Computed values

| compound | space group | system | functional | remark | result |
|---|---|---|---|---|---|
| Ti | P63/mmc | Cr migration by the interstitial mechanism | optB86b-vdW on r2SCAN geometries | not checked against measurements; a lower path may be missing | solution energy at the highest saddle point, relative to bulk Cr 2.04 eV |
| hexagonal tantalum nitride (TaN) | #189 | diffusion of interstitial Au | r²SCAN | not checked against measurements; may not be converged with the cell's size | solution energy at the highest saddle point, relative to bulk Au 13.06 eV |